First-principles data

r²SCAN+rVV10 predicts that PdCrSe3 (P21/m) (remark: the magnetic order is undecided) has a magnetic moment of 0.15 μB/atom.